tetragonal Ag₂InBS₄ [I-4], Sn substituting for In
functional: r2SCAN with HSE06 band edges
remark: further charges may be stable
transition level above valence band (+1/-1): 1.47 eV
transition level below conduction band (+1/-1): 0.68 eV